Crystal; Case; Method; Remark; Wave number (harmonic) [cm⁻¹]
hydroxylated (101) face of α-cristobalite SiO2 with 4.9 OH nm⁻² present as single silanols; band of the O-H stretch of OH bonded to Hf and Sn (one mode per cell) at the reacting site after the step Sn-O-H* + HfCl4 → Sn-O-HfCl3* + HCl (earlier: SnCl4 binds at O-H and loses Cl as HCl, then H2O replaces the grafted group's Cl with OH, releasing HCl (three times)), 1.6 nm² cell; rev-vdW-DF2; "such values missed their lab check in r2SCAN+rVV10; the product may have lower forms"; 3653
(-111) facet of monoclinic HfO2 hydroxylated to 2.3 terminal and 2.3 bridging OH sites per nm²; band of the antisymmetric Hf-O stretch of O bonded to two Hf (one mode per cell) at the reacting site after the step O-H* + Hf(OMe)4 → O-Hf(OMe)3* + MeOH, 1.3 nm² cell; rev-vdW-DF2; "such values missed their lab check in r2SCAN+rVV10; the product may have lower forms"; 682